DFT results

When Re substituting for Ga (site 2 of 2) in monoclinic Ga2S3 (space group Cc) (1 in 12) is calculated with DFT-r2SCAN (remark: doubtful), the substitution energy is 3.3 eV.